| Crystal | Symmetry | System | Theory | Remark | Result |
|---|---|---|---|---|---|
| monoclinic Mg2 N4 Si1 Sn1 | Pc | - | MACE-MPA-0 (machine-learned potential) | without LO-TO splitting | highest-frequency Γ mode without LO–TO splitting 740 1/cm |
| PbSiC2 | R3m | -3% biaxial strain in the (0001) plane, other dimensions held | CHGNet 0.3.0+D3(BJ) (machine-learned potential) | - | strain energy 25.09 meV/atom; mean biaxial stress (tension positive) -10.66 GPa |